Calculated properties

CoGa$_3$ (P4$_2$/mnm, no. 136) was studied in r²SCAN-L, where its total magnetic moment per atom equals 0.00 μB/atom.
Within optB86b-vdW, CsTi3Bi5 (P6/mmm) is found to have a total magnetic moment per atom of 0.00 μB/atom.